Computed values

O vacancy near the interface of amorphous HfO2 on monolayer WSe2, 6.3 Å into the amorphous HfO2 from interface 1, at a site bonded to 3 Hf; TASK (remark: one site in one model; shallow levels aren't counted; a nearby site is lower; a lower state of another sort isn't counted; includes a wider rearrangement of the stack; a lower structure may be missing); stable charge state q for all Fermi levels in the gap of the WSe2 monolayer: 2 e